Computed values

As at a Σ = 19 (116)[11̄0] symmetric tilt GB in body-centred cubic Mo, Γ = 1/0.61 atoms/nm² / RPBE (remark: only its sign in r2SCAN was checked against measurements) / Rice-Wang embrittlement energy per solute atom, signed negative for embrittlers and positive for cohesion enhancers, solute not redistributed after cleavage -1.28 eV
In at the (11-21)[1-100] symmetric tilt grain boundary in hcp Ru, one solute atom per 0.84 nm² / RPBE (remark: only its sign in r2SCAN was checked against measurements) / Rice-Wang embrittlement energy per solute atom, signed negative for embrittlers and positive for cohesion enhancers, solute not redistributed after cleavage -1.83 eV